Calculated properties

C substituting for Si close to the interface of SiO2 with the polar 4H-SiC surfaces, 1.3 Å into amorphous SiO2 from interface 1 (Si face, (0001), of 4H-SiC), site bonded to 4 O by TASK (remark: one site in one model; shallow levels aren't counted) => stable charge state across the 4H-SiC band gap 0.00 e